formula; symmetry; system; theory; remark; result; experiment
Al3BCo8; P422; -; PBEsol; -; net moment 0.69 μB per atom; -
CaGeO3 wollastonite; P-1; Cu substituting for Ge (site 2 of 3), 1 in 6; LDA; doubtful: it includes the strain energy of another functional's geometry; substitution energy 6.37 eV; -
Al4Cu4Mo3; Cm; -; r2SCAN+D3(BJ); -; density of states within about 0.4 eV of the Fermi level 0.472 states/eV per atom; -
AsGa3In3P5; P3m1; neutral P monovacancy (site 4 of 5), supercell size: 36 atoms; PBEsol; doubtful: the moment doesn't fit the electron count, so bands are partly filled on this k-mesh; "net spin moment of the cell 0.865 μB; largest spin moment on one atom 0.090 μB"; -
NaYO2 (sodium yttrium oxide); C2/c; neutral Y monovacancy (site 1 of 2), supercell size: 32 atoms; r2SCAN+rVV10; -; "net spin moment of the cell 3 μB; largest spin moment on one atom 0.525 μB"; -
Rh3Bi2Se2; C2/m; -; r2SCAN+SOC; -; density of states within about 0.4 eV of the Fermi level 0.512 states/eV per atom; -
ordered CdSe0.5Te0.5 (010); Pmc21; t_film = 7.7 Å; r2SCAN; -; ionization potential 5.52 eV; -
AgCl6Cs2Pb; I4/mmm; neutral Cs monovacancy, supercell size: 40 atoms; r2SCAN; -; density of states within about 0.4 eV of the Fermi level 0.162 states/eV per atom; -
CoIrSiTi (110); F-43m; t_film = 4.2 Å; SevenNet-0 (machine-learned potential); not the ground state; surface energy 1.18 J/m²; -
F6InNi; R-3; -; MACE-MPA-0 (machine-learned potential); -; lowest optical phonon at the zone centre (negative if imaginary) 104.0 cm⁻¹; -
AlPd3; P4/mbm; neutral Al monovacancy, supercell size: 32 atoms; HSE06; -; density of states within about 0.4 eV of the Fermi level 0.420 states/eV per atom; -
Hf3Pd3Zn2; P63/mcm; Cu incorporated on the Zn sublattice, substituted fraction x = 1/8; HSE06; doubtful: the average over energy may be far from the value at the Fermi level itself, and can even change the other way; density of states within about 0.4 eV of the Fermi level 0.522 states/eV per atom; -
Au3InSb2; I4/mmm; (110) surface, 8.4 Å film; SOGGA; doubtful: it includes the strain energy of another functional's geometry; surface energy 0.52 J/m²; -
Ba2GeMg4Sn3; P-4m2; neutral Sn monovacancy (5-fold site), 30-atom host supercell, chemical potentials taken from the elemental phases; MACE-MPA-0 (machine-learned potential); -; defect formation energy 2.01 eV; -
Co3Ga; Pm-3m; -; PBEsol; -; net moment 0.98 μB per atom; -
α-quartz silicon dioxide; -; neutral O monovacancy, supercell size: 27 atoms; r2SCANh; -; "calculated widest gap near the Fermi level 6.859 eV; calculated gap between filled and empty levels 6.859 eV"; undoped SiO2 (α-quartz, P3121): band gap = 8.9 eV
Al4AsIn3Sb6; R3m; neutral Sb interstitial, 42-atom host supercell, chemical potentials taken from the elemental phases; r2SCAN+D3(BJ); doubtful: it includes the strain energy of another functional's geometry; defect formation energy 3.11 eV; -
C4Ge2SiSn; I-4; -; TASK; -; "onset of strong absorption (10 per μm) 4.481 eV; reflectance at 589 nm 21.59 %; refractive index at 589 nm 2.736; extinction coefficient at 589 nm 0.000; refractive index at 193 nm 4.006; extinction coefficient at 193 nm 1.772"; -
Be4B; P4/nmm; Zn substituting for Be (11-fold site), 2.5% Zn; HSE06; -; density of states within about 0.4 eV of the Fermi level 0.074 states/eV per atom; -
N4V3W3 (110); P4mm; t_film = 8.2 Å; PBEsol; -; density of states within about 0.2 eV of the Fermi level 0.668 states/eV per atom; -
Cu2Lu2PbSe6Sr; Amm2; -; PBEsol; doubtful; "mean electronic relative permittivity 10.22; long-wavelength refractive index (mean over directions) 3.196"; -
CrIr2 (10-10); P-62m; t_film = 18.5 Å; BLYP; -; "density of states within about 0.2 eV of the Fermi level 1.028 states/eV per atom; spin polarisation near the Fermi level 6.95 %; largest spin moment on one atom 2.381 μB"; -
Br3ClCs2F2Ge; Fmm2; -; r2SCAN; -; energy of formation -1.95 eV per atom; -
Rh2O3(II)-type aluminium oxide; -; Ge incorporated on the Al sublattice, substituted fraction x = 1/16; r2SCAN+D3(BJ); doubtful: the cell isn't fully relaxed; "net spin moment of the cell 1 μB; largest spin moment on one atom 0.248 μB"; -
Al3CoIrRh (110); P4mm; t_film = 8.3 Å; HSEsol; -; net moment 0.15 μB per atom; -
In2Mg7 (11-20); P-31m; t_film = 11.0 Å; MACE-MPA-0 (machine-learned potential); -; surface energy 0.58 J/m²; -
CoRhTaZn (110); F-43m; t_film = 8.5 Å; r2SCAN; doubtful; work function 4.60 eV; -
Al8Rh (100); I4/mmm; t_film = 12.6 Å; r2SCAN+SOC; -; work function 3.99 eV; -
TiNb2Mo; F-43m; -; PBEsol; -; bulk modulus 185 GPa; -
Hf8Si (100); I4/mmm; t_film = 13.9 Å; HSE06; -; work function 3.61 eV; -
Ga2IrO6 (001); Pnnm; t_film = 12.5 Å; r2SCAN; -; "mean distance to the nearest neighbour 1.907 Å; distance between the film's outermost nuclei 11.18 Å; shortest distance between two atoms 1.875 Å"; -
In2GaPAs2; Pm; neutral P-on-As antisite (site 1 of 4), 24-atom cell, from the pure elements; LDA; doubtful: it includes the strain energy of another functional's geometry; defect formation energy -0.01 eV; -